{"compound": "Ti5Pb", "space_group": "Cmmm, No. 65", "method": "MACE-MPA-0 (machine-learned potential)", "min. optical phonon freq. at Γ (imag. as negative) [cm⁻¹]": 94.99}
{"compound": "In2NAs", "space_group": "Pmc2_1, No. 26", "method": "MACE-MPA-0 (machine-learned potential)", "E_form [eV/atom]": -0.01}
{"compound": "NaGaSnS4", "space_group": "I-4, No. 82", "method": "PBEsol", "min. optical phonon freq. at Γ (imag. as negative) [cm⁻¹]": 79.18, "mean electronic dielectric constant ε∞": 5.116, "n_avg (long-wavelength limit, mean over directions)": 2.262, "Δn (ne − no)": -0.004}
{"compound": "MgInAlO4", "space_group": "Imma, No. 74", "method": "r²SCAN+D3(BJ)-ATM", "electron effective mass [m_0]": 0.32}
{"compound": "spinel GeSi2N4", "system": "at 2.5 GPa", "method": "mBEEF", "volume per atom [Å3/atom]": 8.6}
{"compound": "WMoRu5Ag", "space_group": "Amm2, No. 38", "method": "rMS-RPBEl", "DOS within ~0.2 eV of EF [states/eV per atom]": 0.735}
{"compound": "Ba2LuAsO6", "space_group": "Fm-3m, No. 225", "method": "vdW-DF2", "E_form [eV/atom]": -2.83}
{"compound": "LaY2AlC", "space_group": "P4/mmm", "method": "r2SCAN", "theoretical density [g/cm³]": 4.698, "mean NN distance [Å]": 2.694, "average distance d_avg from Y to the 2 nearest atoms [Å]": 2.466, "average distance d_avg from La to the 2 nearest atoms [Å]": 2.584}
{"compound": "TiCo2Pt", "space_group": "P4/mmm, No. 123", "system": "(001)-plane biaxial strain: -2.25%", "method": "HSE06", "remark": "doubtful", "magnetic moment per atom [μ_B/atom]": 0.47}
{"compound": "CdAg", "space_group": "R-3m, No. 166", "method": "HISS", "theoretical bandgap energy [eV]": 0.00, "observed": "CdAg (Pm-3m): band gap = 0 eV (metallic, no gap)"}
{"compound": "CdHgSSe", "space_group": "R3m, No. 160", "method": "HSE06", "theoretical minimum direct energy gap [eV]": 0.637}
{"compound": "Cs2AuAs", "space_group": "Cmcm, No. 63", "system": "(001)-plane biaxial strain: -0.75%", "method": "PBEsol", "remark": "doubtful", "mean electronic dielectric constant ε∞": 7.607, "n_avg (long-wavelength limit, mean over directions)": 2.758}
{"compound": "VInSbF6", "space_group": "P3", "method": "HSE12s", "theoretical bandgap energy [eV]": 3.03}
{"compound": "CsNaGe2H6", "space_group": "Pm, No. 6", "method": "PBEsol", "remark": "without LO-TO splitting", "top zone-centre optical mode [cm⁻¹]": 1789}
{"compound": "Ca3SbIBr2", "space_group": "P4/mmm, No. 123", "method": "optB88-vdW", "hole effective mass (harmonic mean over directions) [m_0]": 0.308}
{"compound": "HfTaNbAl9", "space_group": "Fmm2, No. 42", "method": "r2SCAN", "theoretical density [g/cm³]": 5.970, "mean NN distance [Å]": 2.713, "lattice constant a [Å]": 5.462, "unit cell dimension b [Å]": 8.644, "unit-cell parameter c [Å]": 16.38, "⟨dNN⟩ (Hf site, 12-fold coordination) [Å]": 2.851}